Computed values

When YScAlN3 (P3m1) (+2.4% uniaxial strain along [1-100]) is calculated with PET-OMAD-S (machine-learned potential), the total energy per atom referenced to zero strain is 5.170 meV/atom and the σ_uniaxial (tensile > 0) is 5.948 GPa.
When Li8HfO6 (R-3, no. 148) (biaxially strained by +1% in the (0001) plane) is calculated with PET-OMat-S (machine-learned potential), the total energy per atom referenced to zero strain is 1.030 meV/atom and the ⟨σ_∥⟩ (tension positive) is 1.782 GPa.
When K2WCl6 (Fm-3m) (-1% biaxial strain in the (001) plane) is calculated with SevenNet-0 (machine-learned potential), the total energy per atom referenced to zero strain is 0.279 meV/atom and the ⟨σ_∥⟩ (tension positive) is -0.170 GPa.
When Ba2InNbO6 (P4/mmm) (-0.5% biaxial strain in the (001) plane) is calculated with PBE, the total energy per atom referenced to zero strain is 0.823 meV/atom and the ⟨σ_∥⟩ (tension positive) is -1.500 GPa.
We ran MACE-MPA-0 (machine-learned potential) on WSiC2 (P3m1, no. 156) (biaxially strained by +0.75% in the (0001) plane) and found that its total energy per atom referenced to zero strain is 1.506 meV/atom and its ⟨σ_∥⟩ (tension positive) is 2.743 GPa.
We ran PBEsol on Si3Ge2Sn (Imm2, no. 44) (under biaxial strain of +2.4% in the (001) plane, other dimensions fixed) and found that its total energy per atom referenced to zero strain is 13.02 meV/atom and its ⟨σ_∥⟩ (tension positive) is 3.669 GPa.
When ZnSiAsSb (R3m) (-1% biaxial strain in the (0001) plane) is calculated with SevenNet-l3i5 (machine-learned potential), the total energy per atom referenced to zero strain is 1.065 meV/atom and the ⟨σ_∥⟩ (tension positive) is -0.685 GPa.
We ran CHGNet 0.3.0 (machine-learned potential) on a nanosheet of TiReS4 (in-plane strain: +1.5%, biaxial) and found that its total energy per atom referenced to zero strain is 1.009 meV/atom and its mean in-plane stress (σ_xx + σ_yy)/2 (negative in compression) is 0.512 N/m.
We ran PBEsol on HfSnO4 (Cmmm, no. 65) (biaxially strained by -0.75% in the (001) plane) and found that its total energy per atom referenced to zero strain is 1.698 meV/atom and its ⟨σ_∥⟩ (tension positive) is -2.649 GPa.
When Hf3ZrS6Se2 (Cm, no. 8) (biaxially strained by +1.2% in the (100) plane) is calculated with PBE+D3(BJ), the total energy per atom referenced to zero strain is 2.744 meV/atom and the ⟨σ_∥⟩ (tension positive) is 1.762 GPa.
When SnSiGe2 (C2/m, no. 12) (biaxially strained by +2% in the (001) plane) is calculated with GFN1-xTB (tight binding), the total energy per atom referenced to zero strain is 6.716 meV/atom and the ⟨σ_∥⟩ (tension positive) is 2.047 GPa.
When AgInSn (Cm, no. 8) (biaxially strained by +1% in the (010) plane) is calculated with PET-MAD-S 1.6 (machine-learned potential) (remark: doubtful), the total energy per atom referenced to zero strain is 0.895 meV/atom and the ⟨σ_∥⟩ (tension positive) is 0.583 GPa.
We ran PBEsol on Sc2InGa3N6 (Pm) (-0.75% biaxial strain in the (010) plane) and found that its total energy per atom referenced to zero strain is 1.778 meV/atom and its ⟨σ_∥⟩ (tension positive) is -3.433 GPa.
When Cd5HgS3Se3 (Cm, no. 8) (biaxially strained by +3% in the (001) plane) is calculated with PBE, the total energy per atom referenced to zero strain is 9.358 meV/atom and the ⟨σ_∥⟩ (tension positive) is 1.726 GPa.
We ran PET-OMAD-S (machine-learned potential) on Ta3CN2 (Pmm2, no. 25) (under uniaxial strain of -2.4% in the [100] direction) and found that its total energy per atom referenced to zero strain is 12.29 meV/atom and its σ_uniaxial (tensile > 0) is -14.54 GPa.
When SnS2 (stannic sulfide) (I4/m, no. 87) (under uniaxial strain of +0.75% in the [001] direction) is calculated with LDA, the total energy per atom referenced to zero strain is 0.377 meV/atom and the σ_uniaxial (tensile > 0) is 0.610 GPa.
We ran rigid-ion Morse (force field) on Mg2GeO4 (magnesium orthogermanate) (P-3m1, no. 164) (biaxially strained by +0.5% in the (0001) plane) and found that its total energy per atom referenced to zero strain is 0.358 meV/atom and its ⟨σ_∥⟩ (tension positive) is 0.982 GPa.
We ran PBE on Ba2ZrPbO6 (Fm-3m, no. 225) (biaxially strained by -2% in the (001) plane) and found that its total energy per atom referenced to zero strain is 11.16 meV/atom and its ⟨σ_∥⟩ (tension positive) is -5.820 GPa.
We ran PBE+D3(BJ) on HfZrSe4 (C2/m) (-3% uniaxial strain along [100], other dimensions held) and found that its total energy per atom referenced to zero strain is 3.857 meV/atom and its σ_uniaxial (tensile > 0) is -1.742 GPa.
We ran GFN1-xTB (tight binding) on Si2GeSn (R3m, no. 160) (biaxially strained by -1.2% in the (0001) plane) and found that its total energy per atom referenced to zero strain is 3.366 meV/atom and its ⟨σ_∥⟩ (tension positive) is -1.725 GPa.
When CaCdC2O6 (R-3) (+1.5% biaxial strain in the (10-10) plane, other dimensions held) is calculated with PET-OMat-S (machine-learned potential), the total energy per atom referenced to zero strain is 2.858 meV/atom and the ⟨σ_∥⟩ (tension positive) is 2.379 GPa.
When Mg8S7Se (P3m1, no. 156) (+1% [1-100] uniaxial strain, lateral dimensions fixed) is calculated with PBE, the total energy per atom referenced to zero strain is 0.609 meV/atom and the σ_uniaxial (tensile > 0) is 0.844 GPa.
We ran PBE on Cd3ZnSSe3 (Pm, no. 6) (biaxially strained by +2.4% in the (001) plane) and found that its total energy per atom referenced to zero strain is 6.772 meV/atom and its ⟨σ_∥⟩ (tension positive) is 1.778 GPa.
When MgZnO2 (R3m) (+2.4% biaxial strain in the (0001) plane) is calculated with PBEsol+D3(BJ), the total energy per atom referenced to zero strain is 9.965 meV/atom and the ⟨σ_∥⟩ (tension positive) is 5.919 GPa.